h-BN (P63/mmc), B on N's site next to a vacancy of N, at the measured lattice, charge 0, spin 1/2, about Cs symmetry, nucleus: B with 2 N at 1.39 to 1.40 Å, 2.71 Å from the atom with the most spin | PBEsol on HSE06 geometries | isotropic ¹¹B hyperfine coupling constant -7.12 MHz | A_dip(¹¹B) (A∥ = A_iso + 2A_dip) 0.48 MHz | ¹¹B quadrupolar coupling constant C_Q -4.15 MHz | Voronoi spin population of the atom 0.003 electrons